DFT results

FeCo (No. 194); DFT-r2SCAN; shear modulus: 50 GPa; Young's modulus: 139 GPa